Relaxed structures from a DFT study of Si on In's site at the In core of the Lomer edge dislocation in InP (F-43m)

They can include metastable forms and reference structures, such as a clean host or a free molecule. Learned potentials proposed many of the starting structures, and made any amorphous part.

The defect in the dipole's cell (In279P280Si, charge +2, net moment 1 μB), relaxed in r2SCAN:
560
Lattice="20.6708 -20.9767 -2.0937 20.6722 20.9767 2.0832 0 0 16.707" pbc="T T T"
P 11.022 -5.406 -0.21
In 8.959 -6.878 -0.054
In 13.085 -6.878 -0.055
In 20.7 -18.759 -0.006
P 22.861 -17.259 -0.008
P 18.727 -17.205 -0.005
In 21.265 -12.775 -0.005
In 25.401 -12.807 -0.005
In 17.21 -12.648 -0.001
In 13.134 -12.458 -0.003
P 23.35 -11.266 -0.005
P 27.554 -11.347 -0.007
P 19.283 -11.202 -0.004
P 11.022 -11.107 0
P 15.23 -11.1 -0.001
In 17.207 -6.843 -0.003
In 21.206 -6.741 -0.007
In 25.359 -6.735 -0.007
In 29.583 -6.649 -0.008
In 33.804 -6.649 -0.008
P 6.92 -5.439 0.007
P 15.123 -5.44 0.005
P 19.125 -5.224 -0.007
P 23.236 -5.222 -0.007
P 27.414 -5.173 -0.007
P 35.973 -5.173 -0.009
P 31.694 -5.059 -0.008
In 9.659 -1.254 -0.006
In 12.385 -1.255 -0.007
In 1.562 -0.764 0.001
In 5.716 -0.843 0.007
In 16.328 -0.843 0.004
In 20.482 -0.764 -0.004
In 24.689 -0.733 -0.006
In 38.699 -0.733 -0.01
In 28.969 -0.646 -0.008
In 34.419 -0.646 -0.009
P 8.949 -8.28 2.042
P 13.095 -8.28 2.041
In 11.022 -4.113 2.028
P 20.226 -20.202 2.084
In 23.126 -15.784 2.082
In 19.002 -15.74 2.085
P 21.112 -14.25 2.083
P 25.29 -14.325 2.08
P 17.115 -14.077 2.088
In 19.298 -9.757 2.085
In 23.367 -9.763 2.083
In 27.55 -9.796 2.082
In 11.022 -9.691 2.075
In 15.198 -9.667 2.063
P 17.269 -8.254 2.087
P 25.451 -8.256 2.081
P 21.313 -8.22 2.082
P 29.621 -8.205 2.081
In 7.037 -4.02 2.093
In 15.008 -4.021 2.092
In 18.914 -3.766 2.085
In 23.024 -3.738 2.083
In 27.265 -3.661 2.082
In 36.122 -3.661 2.08
In 31.694 -3.508 2.081
P 9.059 -2.594 2.075
P 12.986 -2.595 2.075
P 5.243 -2.279 2.089
P 16.8 -2.279 2.086
P 20.888 -2.217 2.084
P 25.049 -2.203 2.083
P 38.338 -2.203 2.079
P 29.365 -2.113 2.081
P 34.022 -2.113 2.08
In 8.516 1.995 2.069
In 13.528 1.995 2.067
In 4.211 2.184 2.085
In 17.834 2.184 2.081
In 22.015 2.217 2.082
In 26.104 2.252 2.082
In 37.284 2.252 2.079
In 29.918 2.759 2.081
In 33.47 2.759 2.081
P 11.022 3.202 2.079
P 6.472 3.595 2.076
P 15.572 3.594 2.074
P 19.854 3.717 2.082
P 23.988 3.772 2.083
P 27.811 4.073 2.082
P 35.577 4.073 2.08
P 31.694 4.473 2.081
In 8.945 8.017 2.086
In 13.1 8.016 2.085
In 17.315 8.17 2.086
In 21.452 8.202 2.084
In 25.505 8.328 2.084
In 29.582 8.518 2.081
P 11.023 9.609 2.086
P 15.162 9.629 2.085
P 19.366 9.71 2.085
P 23.433 9.775 2.083
P 27.486 9.876 2.084
In 25.509 14.134 2.083
In 17.358 14.242 2.084
In 21.51 14.235 2.081
P 19.48 15.755 2.083
P 23.591 15.753 2.08
P 11.022 -5.555 4.107
In 9.655 -1.207 4.137
In 12.39 -1.208 4.136
In 27.518 11.309 4.149
In 20.7 -18.756 4.173
P 22.863 -17.258 4.172
P 18.726 -17.202 4.175
In 21.263 -12.775 4.171
In 25.402 -12.812 4.17
In 17.195 -12.63 4.167
In 13.13 -12.443 4.17
P 27.555 -11.35 4.169
P 23.351 -11.269 4.17
P 19.281 -11.201 4.173
P 11.022 -11.083 4.167
P 15.217 -11.071 4.158
In 8.942 -6.927 4.163
In 13.102 -6.926 4.162
In 17.202 -6.835 4.175
In 21.21 -6.744 4.172
In 25.362 -6.736 4.17
In 29.584 -6.649 4.169
In 33.804 -6.65 4.168
P 6.931 -5.438 4.177
P 15.114 -5.438 4.176
P 19.131 -5.227 4.173
P 23.24 -5.224 4.171
P 27.416 -5.174 4.17
P 35.971 -5.174 4.168
P 31.694 -5.059 4.169
In 1.559 -0.761 4.175
In 5.713 -0.841 4.17
In 16.332 -0.841 4.168
In 20.485 -0.761 4.171
In 24.691 -0.732 4.171
In 38.697 -0.732 4.167
In 28.97 -0.645 4.17
In 34.418 -0.645 4.169
P 7.933 0.614 4.169
P 14.111 0.614 4.167
P 3.75 0.741 4.175
P 18.294 0.741 4.171
P 22.489 0.775 4.172
P 26.702 0.833 4.172
P 36.686 0.833 4.168
P 30.577 1.38 4.17
P 32.81 1.38 4.17
In 11.022 4.814 4.163
In 6.665 5.092 4.17
In 15.38 5.091 4.168
In 19.59 5.192 4.171
In 23.714 5.236 4.173
In 27.696 5.505 4.171
In 35.692 5.505 4.169
In 31.694 5.824 4.17
P 8.922 6.442 4.171
P 13.123 6.442 4.171
P 17.425 6.652 4.171
P 21.604 6.726 4.171
P 25.6 6.9 4.173
P 29.589 7.135 4.172
P 33.799 7.135 4.171
In 11.023 11.173 4.174
In 15.167 11.181 4.173
In 19.35 11.214 4.173
In 23.418 11.22 4.172
P 17.265 12.721 4.173
P 25.447 12.723 4.173
P 13.095 12.772 4.174
P 21.403 12.757 4.17
In 19.693 17.239 4.173
In 23.802 17.21 4.172
P 21.828 18.76 4.172
In 11.022 -4.202 6.235
P 9.098 -2.62 6.206
P 12.947 -2.621 6.205
In 13.516 2.013 6.249
P 27.499 9.906 6.243
P 20.235 -20.204 6.26
In 23.124 -15.783 6.26
In 18.993 -15.729 6.261
P 25.288 -14.323 6.262
P 21.111 -14.249 6.26
P 17.107 -14.06 6.262
In 19.302 -9.756 6.261
In 23.37 -9.765 6.258
In 27.551 -9.797 6.257
In 11.022 -9.694 6.261
In 15.216 -9.691 6.261
P 8.927 -8.315 6.261
P 13.116 -8.315 6.26
P 17.272 -8.255 6.261
P 25.453 -8.257 6.258
P 21.318 -8.222 6.259
P 29.622 -8.205 6.257
In 7.034 -4.023 6.265
In 15.011 -4.023 6.263
In 18.907 -3.765 6.26
In 23.02 -3.739 6.259
In 27.264 -3.661 6.258
In 36.124 -3.662 6.256
In 31.694 -3.509 6.257
P 5.255 -2.27 6.264
P 16.789 -2.27 6.262
P 20.882 -2.216 6.26
P 25.047 -2.204 6.259
P 38.341 -2.204 6.255
P 29.364 -2.114 6.258
P 34.023 -2.114 6.256
In 8.528 2.013 6.251
In 4.215 2.188 6.26
In 17.829 2.188 6.256
In 22.015 2.22 6.261
In 26.105 2.254 6.26
In 37.283 2.255 6.257
In 29.918 2.761 6.259
In 33.47 2.761 6.259
P 11.022 3.217 6.257
P 6.475 3.599 6.267
P 15.569 3.598 6.265
P 19.853 3.719 6.261
P 23.989 3.774 6.263
P 27.811 4.076 6.261
P 35.576 4.076 6.26
P 31.694 4.476 6.26
In 8.946 8.012 6.262
In 13.099 8.012 6.261
In 17.314 8.164 6.261
In 21.454 8.202 6.26
In 25.521 8.347 6.253
In 29.586 8.534 6.254
P 11.023 9.607 6.262
P 15.161 9.626 6.261
P 19.365 9.707 6.26
P 23.435 9.776 6.259
In 25.515 14.142 6.261
In 17.355 14.24 6.261
In 21.506 14.233 6.26
P 23.585 15.749 6.26
P 19.476 15.753 6.261
In 20.702 -18.757 8.348
P 22.866 -17.26 8.348
P 18.728 -17.203 8.346
In 21.261 -12.774 8.348
In 25.399 -12.805 8.347
P 23.348 -11.265 8.348
P 27.554 -11.347 8.347
P 19.28 -11.201 8.349
In 17.203 -6.836 8.347
In 21.21 -6.745 8.347
In 25.361 -6.736 8.346
In 29.584 -6.65 8.345
In 33.804 -6.65 8.344
P 6.933 -5.439 8.348
P 15.111 -5.439 8.346
P 19.13 -5.227 8.347
P 23.239 -5.224 8.347
P 27.416 -5.174 8.346
P 35.972 -5.174 8.344
P 31.694 -5.059 8.345
In 9.535 -1.38 8.348
In 12.51 -1.381 8.347
In 5.725 -0.837 8.35
In 16.32 -0.837 8.347
In 20.476 -0.764 8.348
In 24.686 -0.733 8.347
In 38.701 -0.733 8.343
In 28.968 -0.646 8.346
In 34.419 -0.646 8.345
P 18.28 0.745 8.349
P 22.48 0.772 8.348
P 26.699 0.831 8.347
P 36.689 0.831 8.344
P 30.577 1.378 8.346
P 32.81 1.378 8.345
In 19.592 5.193 8.35
In 23.723 5.248 8.348
In 27.7 5.514 8.346
In 35.688 5.514 8.345
In 31.694 5.833 8.346
P 21.605 6.728 8.349
P 25.609 6.917 8.347
P 29.591 7.148 8.346
P 33.797 7.149 8.345
In 11.023 11.173 8.35
In 15.165 11.18 8.349
In 19.347 11.211 8.348
In 23.414 11.22 8.347
In 27.5 11.286 8.346
P 17.263 12.719 8.349
P 25.444 12.722 8.347
P 13.094 12.771 8.35
P 21.398 12.755 8.348
In 19.696 17.238 8.348
In 23.809 17.212 8.347
P 21.835 18.761 8.348
In 17.194 -12.63 8.355
In 13.13 -12.443 8.353
P 11.022 -11.083 8.357
P 15.216 -11.071 8.364
In 8.948 -6.925 8.355
In 13.095 -6.925 8.355
P 11.022 -5.536 8.388
In 1.568 -0.764 8.352
P 7.998 0.601 8.354
P 14.046 0.6 8.352
P 3.764 0.745 8.353
In 11.022 4.814 8.352
In 6.665 5.096 8.357
In 15.38 5.096 8.355
P 8.923 6.443 8.353
P 13.122 6.443 8.352
P 17.427 6.653 8.352
P 20.23 -20.204 10.437
In 23.125 -15.783 10.436
In 19.001 -15.739 10.435
P 25.287 -14.319 10.434
P 21.111 -14.25 10.436
P 17.114 -14.076 10.435
In 19.297 -9.757 10.437
In 23.365 -9.761 10.436
In 27.549 -9.794 10.435
In 11.022 -9.692 10.449
P 17.267 -8.253 10.436
P 25.45 -8.255 10.435
P 21.311 -8.219 10.438
P 29.621 -8.204 10.434
In 7.025 -4.028 10.429
In 15.019 -4.028 10.428
In 18.909 -3.767 10.435
In 23.02 -3.739 10.435
In 27.263 -3.661 10.434
In 36.124 -3.662 10.432
In 31.694 -3.509 10.433
P 5.252 -2.27 10.436
P 16.791 -2.27 10.434
P 20.881 -2.216 10.436
P 25.046 -2.204 10.435
P 38.341 -2.204 10.432
P 29.364 -2.114 10.434
P 34.024 -2.114 10.433
In 4.218 2.185 10.446
In 17.826 2.185 10.443
In 22.014 2.219 10.436
In 26.104 2.254 10.435
In 37.284 2.254 10.431
In 29.918 2.761 10.433
In 33.47 2.761 10.432
P 11.022 3.212 10.449
P 6.484 3.587 10.446
P 15.56 3.586 10.444
P 19.85 3.716 10.438
P 23.988 3.773 10.433
P 27.811 4.075 10.432
P 35.577 4.076 10.43
P 31.694 4.476 10.431
In 8.946 8.017 10.44
In 13.099 8.017 10.439
In 17.317 8.171 10.437
In 21.455 8.203 10.437
In 25.521 8.347 10.441
In 29.586 8.534 10.437
P 11.023 9.61 10.439
P 15.162 9.629 10.438
P 19.368 9.711 10.438
P 23.436 9.776 10.436
P 27.499 9.906 10.45
In 25.513 14.14 10.433
In 17.356 14.24 10.437
In 21.506 14.232 10.436
P 23.586 15.75 10.435
P 19.478 15.753 10.437
In 15.195 -9.665 10.457
P 8.952 -8.275 10.479
P 13.092 -8.275 10.478
In 11.022 -4.176 10.516
P 9.084 -2.619 10.496
P 12.96 -2.62 10.495
In 8.537 1.994 10.463
In 13.508 1.994 10.462
In 20.701 -18.758 12.525
P 22.861 -17.258 12.524
P 18.727 -17.205 12.524
In 21.264 -12.775 12.524
In 25.4 -12.806 12.522
In 17.208 -12.646 12.523
In 13.134 -12.457 12.526
P 23.349 -11.265 12.523
P 27.554 -11.346 12.523
P 19.282 -11.202 12.525
P 11.022 -11.105 12.525
P 15.227 -11.096 12.524
In 17.206 -6.842 12.525
In 21.204 -6.741 12.527
In 25.358 -6.734 12.524
In 29.582 -6.649 12.523
In 33.805 -6.649 12.522
P 6.924 -5.437 12.522
P 15.12 -5.437 12.52
P 19.122 -5.222 12.528
P 23.234 -5.222 12.525
P 27.413 -5.173 12.523
P 35.974 -5.173 12.521
P 31.694 -5.059 12.522
In 1.563 -0.763 12.53
In 5.714 -0.843 12.528
In 16.329 -0.843 12.526
In 20.481 -0.763 12.525
In 24.688 -0.733 12.524
In 38.7 -0.733 12.52
In 28.969 -0.646 12.523
In 34.419 -0.646 12.521
P 3.754 0.738 12.533
P 18.29 0.738 12.529
P 22.485 0.773 12.524
P 26.7 0.831 12.523
P 36.688 0.832 12.519
P 30.577 1.379 12.521
P 32.811 1.379 12.521
In 11.022 4.823 12.534
In 6.662 5.103 12.527
In 15.383 5.102 12.525
In 19.591 5.194 12.525
In 23.715 5.237 12.523
In 27.697 5.505 12.521
In 35.691 5.506 12.52
In 31.694 5.824 12.521
P 8.921 6.448 12.529
P 13.123 6.447 12.528
P 17.429 6.658 12.524
P 21.604 6.727 12.524
P 25.601 6.9 12.521
P 29.589 7.136 12.52
P 33.798 7.136 12.519
In 11.023 11.175 12.528
In 15.167 11.182 12.526
In 19.351 11.215 12.526
In 23.419 11.219 12.523
In 27.521 11.311 12.542
P 17.266 12.721 12.527
P 25.449 12.724 12.522
P 13.095 12.773 12.527
P 21.405 12.758 12.526
In 19.696 17.238 12.524
In 23.807 17.21 12.522
P 21.835 18.761 12.524
In 8.952 -6.891 12.586
In 13.092 -6.891 12.585
In 9.662 -1.236 12.567
In 12.382 -1.236 12.566
P 7.946 0.586 12.556
P 14.097 0.586 12.555
P 11.022 -5.43 12.757
P 20.23 -20.205 14.612
In 23.124 -15.782 14.613
In 19.001 -15.739 14.613
P 25.283 -14.315 14.612
P 21.111 -14.249 14.613
P 17.115 -14.075 14.614
In 19.304 -9.76 14.614
In 23.369 -9.763 14.612
In 27.55 -9.795 14.612
In 11.022 -9.718 14.617
In 15.232 -9.708 14.617
P 8.922 -8.347 14.622
P 13.121 -8.346 14.621
P 17.274 -8.257 14.614
P 25.452 -8.255 14.612
P 21.316 -8.221 14.613
P 29.621 -8.204 14.611
In 7.092 -4.056 14.62
Si 11.022 -4.12 14.621
In 14.952 -4.056 14.619
In 18.862 -3.762 14.615
In 23.002 -3.737 14.613
In 27.257 -3.661 14.612
In 36.13 -3.661 14.61
In 31.694 -3.509 14.611
P 9.246 -2.77 14.621
P 12.799 -2.771 14.62
P 5.327 -2.286 14.619
P 16.717 -2.286 14.617
P 20.85 -2.222 14.614
P 25.035 -2.206 14.612
P 38.353 -2.206 14.608
P 29.361 -2.115 14.611
P 34.027 -2.115 14.61
In 8.515 2.025 14.622
In 13.529 2.025 14.621
In 4.212 2.186 14.62
In 17.833 2.186 14.616
In 22.015 2.218 14.613
In 26.104 2.252 14.612
In 37.284 2.252 14.608
In 29.918 2.759 14.61
In 33.47 2.759 14.61
P 11.022 3.215 14.617
P 6.465 3.608 14.617
P 15.579 3.608 14.615
P 19.854 3.719 14.614
P 23.988 3.772 14.612
P 27.811 4.073 14.61
P 35.577 4.073 14.609
P 31.694 4.473 14.609
In 8.945 8.018 14.617
In 13.1 8.018 14.617
In 17.315 8.171 14.613
In 21.452 8.202 14.613
In 25.508 8.331 14.608
In 29.582 8.519 14.611
P 11.023 9.611 14.616
P 15.162 9.63 14.615
P 19.367 9.711 14.613
P 23.433 9.775 14.611
P 27.489 9.881 14.609
In 25.51 14.134 14.611
In 17.359 14.242 14.615
In 21.511 14.236 14.615
P 19.482 15.755 14.614
P 23.594 15.754 14.615
P 7.95 0.581 16.68
P 14.094 0.581 16.678
P 3.753 0.737 16.704
P 18.291 0.736 16.7
P 22.486 0.771 16.7
P 26.7 0.831 16.7
P 36.687 0.832 16.697
P 30.577 1.378 16.699
P 32.81 1.379 16.699
In 11.022 4.817 16.707
In 6.659 5.108 16.706
In 15.386 5.107 16.703
In 19.592 5.195 16.702
In 23.715 5.237 16.701
In 27.695 5.504 16.699
In 35.693 5.504 16.698
In 31.694 5.822 16.699
P 8.922 6.447 16.705
P 13.123 6.446 16.704
P 17.432 6.661 16.703
P 21.605 6.728 16.702
P 25.601 6.901 16.699
P 29.589 7.133 16.699
P 33.799 7.133 16.698
In 11.023 11.175 16.705
In 15.167 11.182 16.704
In 19.347 11.213 16.702
In 23.412 11.217 16.7
In 27.484 11.268 16.702
P 17.265 12.721 16.703
P 25.442 12.72 16.7
P 13.095 12.773 16.704
P 21.399 12.756 16.701
In 19.715 17.24 16.702
In 23.854 17.215 16.702
P 21.866 18.754 16.701
